DFT results

compound & symmetry & case & method & M$_{tot}$ per cell [μ_B] & largest local spin magnetic moment μ$_{spin}$ [μ_B] \\
\hline
NiWO4 & P2/c & Ga substituting for Ni, 1 in 4 & rSCAN & 5 & 1.571 \\